DFT results

crystal & case & theory & remark & result \\
\hline
a 2-atom W cluster on α-cristobalite SiO2(101) with 4.9 Si-CH3 per nm² & lowest form found, unreacted with the surface & rev-vdW-DF2 & the same calculation in r2SCAN+rVV10 missed its lab check; rests on an intact structure that is metastable against reacting with the surface & per-atom dissociation energy of the supported cluster into isolated adatoms 2.61 eV; ΔE for detaching one adatom to infinite separation on the surface 5.22 eV \\
a 2-atom Ru cluster on bare TaC(100) & lowest form found, unreacted with the surface & r2SCAN+rVV10 & this method missed its lab check & per-atom dissociation energy of the supported cluster into isolated adatoms 0.51 eV; ΔE for detaching one adatom to infinite separation on the surface 1.02 eV; E/atom above the bulk metal 1.55 eV; average energy per atom needed to remove all atoms of the cluster from the surface to vacuum as free atoms 5.12 eV \\
Ag_2 cluster supported on a MoS2 monolayer & most stable structure located, not reacted with the substrate & GGA-PBEsol & the same calculation in r2SCAN+rVV10 missed its lab check & per-atom dissociation energy of the supported cluster into isolated adatoms 0.53 eV; ΔE for detaching one adatom to infinite separation on the surface 1.07 eV; E/atom above the bulk metal 1.73 eV; average energy per atom needed to remove all atoms of the cluster from the surface to vacuum as free atoms 1.36 eV \\
Al_6 cluster supported on a WSe2 monolayer & most stable structure located, not reacted with the substrate & rev-vdW-DF2 & the same calculation in r2SCAN+rVV10 missed its lab check & per-atom dissociation energy of the supported cluster into isolated adatoms 1.08 eV; ΔE for detaching one adatom to infinite separation on the surface 1.93 eV; E/atom above the bulk metal 1.20 eV; average energy per atom needed to remove all atoms of the cluster from the surface to vacuum as free atoms 2.15 eV; binding energy relative to separate adsorbed clusters of 4 and 2 atoms (positive if bound) 2.45 eV; binding energy relative to separate adsorbed clusters of 3 and 3 atoms (positive if bound) 3.15 eV \\
Al2 cluster adsorbed on Si(111) with 1 ML H (H to top Si atom ratio of 1:1) & most stable structure located, not reacted with the substrate & r2SCAN+rVV10 & this method missed its lab check; rests on an intact structure that is metastable against reacting with the surface & per-atom dissociation energy of the supported cluster into isolated adatoms 0.50 eV; ΔE for detaching one adatom to infinite separation on the surface 1.01 eV; E/atom above the bulk metal 2.41 eV; average energy per atom needed to remove all atoms of the cluster from the surface to vacuum as free atoms 1.32 eV \\
Ni3 cluster adsorbed on graphene & most stable structure located, not reacted with the substrate & r2SCAN+rVV10 & this method missed its lab check & per-atom dissociation energy of the supported cluster into isolated adatoms 1.06 eV; ΔE for detaching one adatom to infinite separation on the surface 1.83 eV; E/atom above the bulk metal 2.60 eV; average energy per atom needed to remove all atoms of the cluster from the surface to vacuum as free atoms 2.25 eV \\
In4 cluster on W(110) & most stable structure located, not reacted with the substrate & r2SCAN+rVV10 & this method missed its lab check & per-atom dissociation energy of the supported cluster into isolated adatoms 0.22 eV; ΔE for detaching one adatom to infinite separation on the surface 0.39 eV; average energy per atom needed to remove all atoms of the cluster from the surface to vacuum as free atoms 3.57 eV; binding energy relative to separate adsorbed clusters of 2 and 2 atoms (positive if bound) 0.47 eV \\
6-atom ruthenium nucleus on the clean AlN(10-10) surface & most stable structure located, not reacted with the substrate & rev-vdW-DF2 & the same calculation in r2SCAN+rVV10 missed its lab check; a larger cell may hold a lower, longer shape; the flat form isn't level & per-atom dissociation energy of the supported cluster into isolated adatoms 1.71 eV; ΔE for detaching one adatom to infinite separation on the surface 2.65 eV; E/atom above the bulk metal 1.88 eV; average energy per atom needed to remove all atoms of the cluster from the surface to vacuum as free atoms 5.28 eV; binding energy relative to separate adsorbed clusters of 4 and 2 atoms (positive if bound) 3.14 eV; binding energy relative to separate adsorbed clusters of 3 and 3 atoms (positive if bound) 4.83 eV \\
Rh_6 cluster on the clean distorted cubic TaN(100) surface & most stable structure located, not reacted with the substrate & GGA-PBEsol & the same calculation in r2SCAN+rVV10 missed its lab check; rests on an intact structure that is metastable against reacting with the surface; a soft, vacancy-free slab, unlike the real crystal & per-atom dissociation energy of the supported cluster into isolated adatoms 0.50 eV; E/atom above the bulk metal 0.94 eV; average energy per atom needed to remove all atoms of the cluster from the surface to vacuum as free atoms 5.74 eV; binding energy relative to separate adsorbed clusters of 4 and 2 atoms (positive if bound) 1.12 eV; binding energy relative to separate adsorbed clusters of 3 and 3 atoms (positive if bound) 1.20 eV \\
a 6-atom Pt cluster on monolayer WS2 & lowest form found, unreacted with the surface & r2SCAN+rVV10 & this method missed its lab check & per-atom dissociation energy of the supported cluster into isolated adatoms 1.33 eV; ΔE for detaching one adatom to infinite separation on the surface 1.99 eV; E/atom above the bulk metal 2.00 eV; average energy per atom needed to remove all atoms of the cluster from the surface to vacuum as free atoms 4.11 eV; binding energy relative to separate adsorbed clusters of 4 and 2 atoms (positive if bound) 2.79 eV; binding energy relative to separate adsorbed clusters of 3 and 3 atoms (positive if bound) 3.16 eV \\
a 6-atom Pd cluster on Ru(0001), with a quarter layer of O in hcp hollows (2×2) & lowest form found, unreacted with the surface & r2SCAN+rVV10 & this method missed its lab check; a larger cell may hold a lower, longer shape; rests on an intact structure that is metastable against reacting with the surface; the slab's magnetism may be an artefact & per-atom dissociation energy of the supported cluster into isolated adatoms 0.23 eV; ΔE for detaching one adatom to infinite separation on the surface 0.20 eV; average energy per atom needed to remove all atoms of the cluster from the surface to vacuum as free atoms 3.92 eV; binding energy relative to separate adsorbed clusters of 4 and 2 atoms (positive if bound) 0.54 eV; binding energy relative to separate adsorbed clusters of 3 and 3 atoms (positive if bound) 0.38 eV \\
Ti4 cluster on Ta(110) & most stable structure located, not reacted with the substrate & GGA-PBEsol & the same calculation in r2SCAN+rVV10 missed its lab check; a cluster changed between flat and heaped in this method; its magnetic state differs between methods & per-atom dissociation energy of the supported cluster into isolated adatoms 0.42 eV; ΔE for detaching one adatom to infinite separation on the surface 0.62 eV; E/atom above the bulk metal 0.07 eV; average energy per atom needed to remove all atoms of the cluster from the surface to vacuum as free atoms 5.75 eV; binding energy relative to separate adsorbed clusters of 2 and 2 atoms (positive if bound) 0.88 eV \\